{"compound": "osbornite (TiN)", "system": "(001) facet, film 18.9 angstroms in thickness", "method": "PBE", "remark": "doubtful: it includes the strain energy of another functional's geometry", "surface energy [J/m2]": 1.15}